With r²SCAN, we obtain for Sr2InRh3O8 (R3m) (at 300 K) a single-grain lattice thermal conductivity κl (a axis, 100 nm grain) of 2.9 W/mK, a single-grain lattice thermal conductivity κl (b axis, 100 nm grain) of 2.9 W/mK and an intragrain lattice thermal conductivity along c for a grain size of 100 nm of 1.1 W/mK.

Calculations on BiCoSeO6 (P-31c, #163) (at 300 kelvin) with r2SCAN+U yield a single-grain lattice thermal conductivity κl (a axis, 100 nm grain) of 6.7 W/mK, a single-grain lattice thermal conductivity κl (b axis, 100 nm grain) of 6.7 W/mK and an intragrain lattice thermal conductivity along c for a grain size of 100 nm of 4.2 W/mK.

With r²SCAN, we obtain for V2Fe3Ge2 (vanadium iron germanide) (R3m, #160) (at 300 kelvin) a single-grain lattice thermal conductivity κl (a axis, 100 nm grain) of 12 W/mK, a single-grain lattice thermal conductivity κl (b axis, 100 nm grain) of 12 W/mK and an intragrain lattice thermal conductivity along c for a grain size of 100 nm of 10 W/mK.

With r2SCAN+U+rVV10, we obtain for Mn3PdO8 (manganese palladium oxide) (R-3m, #166) (at 600 kelvin) a single-grain lattice thermal conductivity κl (a axis, 100 nm grain) of 32 W/mK, a single-grain lattice thermal conductivity κl (b axis, 100 nm grain) of 32 W/mK and an intragrain lattice thermal conductivity along c for a grain size of 100 nm of 1.6 W/mK.

Calculations on O3-type NaCrS2 (R-3m, #166) (at 600 kelvin) with r²SCAN yield a single-grain lattice thermal conductivity κl (a axis, 100 nm grain) of 4.8 W/mK, a single-grain lattice thermal conductivity κl (b axis, 100 nm grain) of 4.8 W/mK and an intragrain lattice thermal conductivity along c for a grain size of 100 nm of 1.5 W/mK.

With r²SCAN, we obtain for Sr5Au2O8 (strontium gold oxide) (I4/mmm, #139) (at 600 kelvin) a single-grain lattice thermal conductivity κl (a axis, 100 nm grain) of 2.0 W/mK, a single-grain lattice thermal conductivity κl (b axis, 100 nm grain) of 2.0 W/mK and an intragrain lattice thermal conductivity along c for a grain size of 100 nm of 2.2 W/mK.

With r²SCAN, we obtain for Hf3Ge (hafnium germanide) (P4_2/n, #86) (at 300 kelvin) (remark: metallic, and in good metals electrons carry most of the heat; the lattice part leaves out scattering by electrons, so may be too high) a single-grain lattice thermal conductivity κl (a axis, 100 nm grain) of 1.4 W/mK, a single-grain lattice thermal conductivity κl (b axis, 100 nm grain) of 1.4 W/mK and an intragrain lattice thermal conductivity along c for a grain size of 100 nm of 2.2 W/mK.

Calculations on hexagonal delafossite AgFeO2 (at 600 kelvin) with r2SCAN+U yield a single-grain lattice thermal conductivity κl (a axis, 100 nm grain) of 6.2 W/mK, a single-grain lattice thermal conductivity κl (b axis, 100 nm grain) of 6.2 W/mK and an intragrain lattice thermal conductivity along c for a grain size of 100 nm of 7.6 W/mK.